HSE06 + SOC gives Bi2Ge2S5 (P-3m1, No. 164) a Seebeck coefficient along a at zero doping and T = 900 K of -49 μV K⁻¹. HSE06 + SOC gives Ca5Te4Se (Immm, No. 71) a Seebeck coefficient along a at zero doping and T = 900 K of -178 μV K⁻¹, a Seebeck coefficient Sb of the undoped material at 900 K of -364 μV K⁻¹ and a Seebeck coefficient along c at zero doping and T = 900 K of -396 μV K⁻¹. r²SCAN + SOC gives tantalum oxide (TaO2) (I4_1/a, No. 88) (remark: The undoped crystal's own electrons and holes change the coefficient by 10 μV/K or more up to 10¹⁸ per cm³ at 300 K, up to 10²⁰ at 600 K and up to 10²⁰ at 900 K, and the second set's often at heavier doping and lower temperature too. Those values, of which some even have their sign reversed, hang on the gap, and on giving electrons and holes the same relaxation time. r2SCAN usually makes a gap too narrow. HSE06 gives these bands a gap of 1.07 eV) a Seebeck coefficient along c at zero doping and T = 300 K of 47 μV K⁻¹ and a Seebeck coefficient along c at zero doping and T = 600 K of 16 μV K⁻¹. HSE06 + SOC predicts that hafnium iridium boride (Hf3Ir5B2) (P4/mbm, No. 127) has a thermopower S (undoped, T = 600 K) of -1 μV K⁻¹ and a thermopower S (undoped, T = 900 K) of -3 μV K⁻¹. HSE06 + SOC gives sodium copper phosphide (Na2CuP) (Cmcm, No. 63) a thermopower S (undoped, T = 600 K) of -575 μV K⁻¹ and a thermopower S (undoped, T = 900 K) of -432 μV K⁻¹. HSE06 + SOC gives Bi4GeTe7 (P-3m1, No. 164) a Seebeck coefficient along a at zero doping and T = 600 K of 0 μV K⁻¹, a Seebeck coefficient along a at zero doping and T = 900 K of -10 μV K⁻¹, a Seebeck coefficient along c at zero doping and T = 300 K of 146 μV K⁻¹, a Seebeck coefficient along c at zero doping and T = 600 K of 299 μV K⁻¹ and a Seebeck coefficient along c at zero doping and T = 900 K of 260 μV K⁻¹. HSE06 + SOC gives sulvanite Cu3VS4 a thermopower S (undoped, T = 900 K) of 771 μV K⁻¹. HSE06 + SOC gives hafnium phosphide (HfP2) (Pnma, No. 62) a Seebeck coefficient along c at zero doping and T = 300 K of -2 μV K⁻¹, a Seebeck coefficient along c at zero doping and T = 600 K of -1 μV K⁻¹ and a Seebeck coefficient along c at zero doping and T = 900 K of 0 μV K⁻¹.